Simulation summary

Rb12IClBr10 (space group C2/m) by r²SCAN => mass per unit volume 3.871 g cm⁻³, mean nearest-neighbour distance 3.533 Å, lattice parameter along the a axis 18.54 Å, cell length b 8.285 Å, c-axis lattice parameter 11.69 Å, conventional-cell β 108.4 degrees
CdTl4OCl4 (space group I4/mmm), neutral Tl monovacancy, supercell size: 30 atoms by rev-vdW-DF2 => net spin magnetisation per cell 0.997 μB, highest spin moment of any atom 0.203 μB
MnSb2F12 (space group P-1), 2D sheet, 1L by r²SCAN+rVV10 => effective mass of electrons 0.79 m0
SnCuO2 (space group P4mm) by LDA (remark: doubtful) => electronic DOS in a window of about ±0.4 eV centered on the Fermi energy 0.400 states/eV per atom
InAl2Sc3N6 (space group Cm) by PBEsol => mass per unit volume 5.107 g cm⁻³, mean nearest-neighbour distance 2.130 Å, lattice parameter along the a axis 13.52 Å, cell length b 3.092 Å, c-axis lattice parameter 6.206 Å, conventional-cell β 103.6 degrees
B1 strontium oxide, neutral interstitial Sr, supercell size: 32 atoms by rSCAN (remark: doubtful) => net spin magnetisation per cell 0.302 μB, highest spin moment of any atom 0.017 μB
GeSiO4 (space group C2), (100) surface, film thickness 4.2 Å by RPBE => CBM depth below vacuum 3.8 eV
B2 RuTi, (110) surface, film thickness 10.9 Å by PBEsol => electronic DOS in a window of about ±0.2 eV centered on the Fermi energy 0.697 states/eV per atom